Simulation summary

crystal & symmetry & method & result & lab value \\
\hline
CsAuTe$_3$ & C2/c, No. 15 & r2SCAN+rVV10 & calculated E$_g$ 0.86 eV & - \\
L12 Fe$_3$Pt & - & r2SCAN & magnetic moment per atom 2.34 Bohr magnetons per atom & saturation moment per atom 2.24 μB (Cu3Au type, 0 K, ordered state) \\